DFT results

At the DFT-r2SCAN level, a Si substitutional on In in InN (charge +1) shows a Si displacement from the ideal lattice site of 0.02 angstrom.